Computed values

ZrInSeS [R3m, rhombohedral]; PET-OMat-S (machine-learned potential); formation energy per atom: -1.07 eV atom⁻¹
BaMgAg2In [I-4m2, tetragonal], (100) facet, 9.0 Å film; DFT-r2SCAN; DOS within ~0.2 eV of EF: 0.512 states/eV per atom
Sr2Pd2Ag [P4/mbm, tetragonal], (100) facet, 14.8 Å film; DFT-HSE06 (remark: doubtful: it includes the strain energy of another functional's geometry); specific surface energy: 0.67 J m-2
Zn3Mo2O9 [P2_1/m, monoclinic], vanadium dopant on a zinc site (site 2 of 3), 1 in 6; DFT-r2SCAN (remark: doubtful: two programs disagree under PBEsol); largest local magnetic moment (spin contribution): 2.276 Bohr magnetons
TaMo3Se8 [Pm, monoclinic]; rVV10 (remark: doubtful: the average over energy may be far from the value at the Fermi level itself, and can even change the other way); DOS within ~0.4 eV of EF: 0.362 states/eV per atom
ordered Sr0.75Ca0.25F2 [I4/mmm, tetragonal], neutral fluorine self-interstitial, 48-atom cell, from the pure elements; DFT-HSE06 (remark: doubtful: it includes the strain energy of another functional's geometry); defect formation energy: 1.14 eV
CaIrGaAl [R3m, rhombohedral], (11-20) facet, 4.3 Å film; r2SCAN+SOC (remark: doubtful: it includes the strain energy of another functional's geometry); specific surface energy: 1.21 J m-2
Ti4Co7Ge6 [Im-3m, cubic], nickel dopant on a titanium site, 25% Ni; HISS; DOS within ~0.4 eV of EF: 0.276 states/eV per atom
ordered AlP0.8Sb0.2 [I-4, tetragonal]; DFT-PBEsol; polycrystalline transverse sound velocity: 3.798 km s⁻¹; elastic Debye temperature θD: 449.9 K
NbMo4 [I4/m, tetragonal], tantalum dopant on a niobium site, 1 in 5; DFT-HSE06; DOS within ~0.4 eV of EF: 0.417 states/eV per atom
PdCu8 [I4/mmm, tetragonal]; DFT-PBEsol; DOS within ~0.4 eV of EF: 0.299 states/eV per atom
TiPtS3Se [Cm, monoclinic], neutral sulfur vacancy (site 1 of 3), 36-atom cell, from the pure elements; r2SCAN+rVV10; defect formation energy: 1.60 eV
Na2SVO4F3 [P-1, triclinic]; HISS (remark: doubtful); calculated largest energy gap near the Fermi level: 4.871 eV
Ba3Ru2NiO9 [P-3m1, trigonal], rhenium dopant on a ruthenium site, 1 in 4; AM05 (remark: not the ground state; doubtful: the moment doesn't fit the electron count, so bands are partly filled on this k-mesh); M_tot per cell: 5.366 Bohr magnetons; largest local magnetic moment (spin contribution): 1.436 Bohr magnetons
ScNi4Cd [F-43m, cubic], iron dopant on a nickel site, 1 in 16; DFT-PBEsol; substitutional energy: 0.60 eV
ordered Hf0.5Ti0.5NiCuIn [P-4m2, tetragonal]; DFT-r2SCAN; cell length a: 4.382 angstrom; c lattice constant: 6.229 angstrom
Sr3Mg3Sn2O [P1, triclinic]; DFT-PBEsol; formation energy per atom: -0.87 eV atom⁻¹
SnSeTe [C2/m, monoclinic], (110) facet, 7.6 Å film; DFT-HSE06; DOS within ~0.2 eV of EF: 0.284 states/eV per atom
RuCu, (11-20) film, about 8 Å thick; BEEF-vdW; calculated VBM–CBM gap: 0.00 eV
delafossite copper aluminum oxide [R-3m, rhombohedral], ruthenium dopant on an aluminum site, 1 in 7; optB88-vdW (remark: doubtful: it includes the strain energy of another functional's geometry); substitutional energy: 6.33 eV
potassium hexafluoronickelate(IV) [Fm-3m, cubic], (110) facet, 5.7 Å film; HISS; calculated VBM–CBM gap: 5.67 eV
lithium thiogallate [I-42d, tetragonal]; SCAN+rVV10; harmonic average of the effective mass of holes over crystal directions: 0.611 mₑ
Na4MgSi2Se6 [C2, monoclinic], neutral magnesium on the sodium site (site 3 of 4), 26-atom cell, from the pure elements; DFT-PBEsol; defect formation energy: 1.60 eV
MgCd2Te3 [Cc, monoclinic], (010) facet, 20.6 Å film; DFT-HSE06; calculated VBM–CBM gap: 2.29 eV
NbMoSi [Pnma, orthorhombic], (001) facet, 12.0 Å film; DFT-PBEsol; specific surface energy: 2.66 J m-2
In6HgTe4 [P-1, triclinic]; DFT-r2SCAN; cell length a: 6.445 angstrom; b: 6.455 angstrom; c lattice constant: 8.639 angstrom; ρ: 6.744 g cm⁻³; average nearest-neighbor distance ⟨dNN⟩: 2.983 angstrom; separation of the closest pair of atoms: 2.920 angstrom
SrPt6Ga4 [P-6m2], Hg substituting for Ga (9-fold site), 1 in 12; r2SCAN+SOC; substitutional energy: 2.49 eV
ScSb3Se4TeS [Pm]; PET-OMat-S+D3(BJ) (machine-learned potential); volume per atom: 26.5 Å³ per atom
Ca2Pd2Au3 [C2/m, monoclinic], (110) facet, 12.0 Å film; DFT-PBEsol; specific surface energy: 1.17 J m-2
C40 tungsten disilicide, bromine dopant on a tungsten site, 1 in 9; DFT-r2SCAN; cell length a: 4.636 angstrom; c lattice constant: 6.687 angstrom; average distance from the dopant site to its 10 nearest neighbors: 2.801 angstrom; ΔV_atom/V_atom: 4.082 %
BaSbAs2 [C2/m, monoclinic], indium dopant on an antimony site, 1 in 8; DFT-PBEsol; substitutional energy: 0.42 eV
Nb2Cu [P4/nmm], (100) surface, 8.1 Å film; DFT-PBEsol; DOS within ~0.2 eV of EF: 0.852 states/eV per atom